Computed values

r2SCAN run on Pb₃GeO₅ [P2₁] finished: refractive index for light polarized at θ = 34° from z and φ = 180° from x = 2.177, refractive index for polarisation parallel to the b-axis = 2.257, refractive index for light polarized at θ = 56° from z and φ = 0° from x = 2.279
r2SCAN run on RhSi3P2 [P1] finished: refractive index for light polarized at θ = 71° from z and φ = −176° from x = 3.930, refractive index for light polarized at θ = 83° from z and φ = 92° from x = 4.109, refractive index for light polarized at θ = 21° from z and φ = −17° from x = 4.221
r2SCAN run on Mg2B24C [P-4n2] finished: ordinary refractive index = 2.807, n (E ∥ c) = 2.771
r2SCAN run on HP-bismuth oxide [P31c] finished: ordinary refractive index = 2.514, n (E ∥ c) = 2.551; vs expt.: Bi2O3 (P21/c): refractive index 2.45 (at 589 nm)
r2SCAN run on Y2GeMoO8 [I-4] finished: ordinary refractive index = 2.114, n (E ∥ c) = 2.035
r2SCAN run on Zn3BeO4 [Pmn21] finished: n_a = 1.950, refractive index for polarisation parallel to the b-axis = 1.949, n (E ∥ c) = 1.969
r2SCAN and r2SCAN+rVV10 run on As₂S₅ (arsenic pentasulfide) [Fdd2] finished: n_a = 2.250, refractive index for polarisation parallel to the b-axis = 2.648, n (E ∥ c) = 2.026; vs expt.: As2S5 (amorphous): refractive index 2.2 (at 633 nm)
r2SCAN run on Sr₂InSbS₅ [Cmc2₁] finished: n_a = 2.775, refractive index for polarisation parallel to the b-axis = 2.484, n (E ∥ c) = 2.515
r2SCAN and r2SCAN+rVV10 run on 4H-tin disulfide finished: ordinary refractive index = 2.726, n (E ∥ c) = 2.257; vs expt.: SnS2 (CdI2 type, P-3m1): refractive index 2.72 (single crystal, at 2100 nm, in the basal plane, 300 K, reflectivity); SnS2 (P-3m1): refractive index 2.16 (along c)
r2SCAN run on Zr₃SiO₈ [I4̄2m] finished: ordinary refractive index = 2.172, n (E ∥ c) = 2.102
r2SCAN run on BaCu₂SiSe₃S [P1] finished: refractive index for light polarized at θ = 2° from z and φ = −91° from x = 2.262, refractive index for light polarized at θ = 89° from z and φ = 47° from x = 2.628, refractive index for light polarized at θ = 89° from z and φ = 137° from x = 2.675
r2SCAN run on MgGeSb2 [I-42d] finished: ordinary refractive index = 3.552, n (E ∥ c) = 3.716
r2SCAN and r2SCAN+rVV10 run on InSbS [Cm] finished: refractive index for light polarized at θ = 9° from z and φ = 180° from x = 2.957, refractive index for polarisation parallel to the b-axis = 3.262, refractive index for light polarized at θ = 81° from z and φ = 0° from x = 3.448
r2SCAN and r2SCAN+rVV10 run on AgBiSeS [P6₃mc] finished: ordinary refractive index = 3.805, n (E ∥ c) = 3.051
r2SCAN run on Cs₂CdV₂O₆Cl₂ [Cm] finished: refractive index for light polarized at θ = 4° from z and φ = 180° from x = 1.729, refractive index for polarisation parallel to the b-axis = 1.808, refractive index for light polarized at θ = 86° from z and φ = 0° from x = 1.817
r2SCAN run on C5A3 (pentacalcium trialuminate) finished: n_a = 1.707, refractive index for polarisation parallel to the b-axis = 1.712, n (E ∥ c) = 1.706